DFT results

Compound  Space group  System  Method  ΔE_f [eV/atom]  expt.
Cr3V5  P4/mmm, tetragonal  -  r²SCAN  0.02  -
BeZr2Si  Amm2, orthorhombic  -  r²SCAN  -0.68  -
FeMnB  C2/m, monoclinic  -  r²SCAN  -0.23  -
Cs2Te4O9  I-42d, tetragonal  -  r²SCAN  -1.33  -
Cu32Ti16H  Fmm2, orthorhombic  spin polarisation off  r²SCAN  -0.10  -
SnZrCu2  P6_3/mmc, hexagonal  -  r²SCAN  -0.31  -
MnMoV4  P4/mmm, tetragonal  -  r²SCAN  -0.10  -
Cu8Ge8O7N8S  Cm, monoclinic  -  r2SCANh  -0.57  -
TaZr5Si4  P4/mbm, tetragonal  -  r²SCAN  -0.90  -
Nb16Ba3O23  Cmmm, orthorhombic  -  r²SCAN  -2.63  -
Al2Sr3O6  P2_1/c, monoclinic  -  r2SCAN+rVV10  -3.16  Al2Sr3O6 (Pa-3): formation enthalpy -3544.7 kJ/mol (298 K)
Hf23PtN12  Pmm2, orthorhombic  spin polarisation off  r²SCAN  -1.27  -
ZnHfO3  R3c  -  HSE06  -2.73  -
NiCsAsO4  R-3, rhombohedral  -  r2SCAN+U  -1.66  -
Sn7Be16CrGe8As32  P-4, tetragonal  -  r²SCAN  -0.22  -
Na2MnCr2O6  C2/m  -  r2SCAN+U  -2.20  -
NdTe3  Cmcm, orthorhombic  -  rev-vdW-DF2  -1.02  -
MgNa2Br4  Cmmm, orthorhombic  -  r2SCAN+rVV10  -1.75  -
V2MnO5  Cmcm, orthorhombic  -  r2SCAN+rVV10  -2.52  -
In2Rb4Te5  P-1, triclinic  -  r2SCAN+rVV10  -0.99  -
Ti5MgN6  C2/m, monoclinic  -  r²SCAN  -1.83  -
Mo2FeRbO8  P-3m1, trigonal  -  r2SCAN+U  -1.98  -
Ni5SiS2  I4/mmm, tetragonal  -  r²SCAN  -0.47  -
Be15FeO16  Cm  -  PBE0  -2.74  -
Al3CuSc3Ge2  P-62m, hexagonal  -  r2SCAN+rVV10  -0.70  -
Cu2PbSiS4  P3_221, trigonal  -  r2SCAN+rVV10  -0.59  -
ZnAu3Ba3  C2/m, monoclinic  -  r²SCAN  -0.69  -
GaLa2P  Cmcm, orthorhombic  -  r²SCAN  -1.25  -
Pd15MnSe32  P-1, triclinic  -  r²SCAN  -0.33  -
Cs3AuGe4  Pmmn  -  r²SCAN  -0.34  -
Ir6Y17SbO36  P1, triclinic  -  r2SCANh  -2.96  -
ScZnIn  P63mc  -  r²SCAN  -0.48  -